Simulation summary

Within DFT-PBEsol, NiCo2Fe2 in Imm2, no. 44 (remark: doubtful: it includes the strain energy of another functional's geometry) is found to have an energy of mixing from Fe2Ni3 and Fe2Co3 in the Immm structure of 50.23 meV/atom.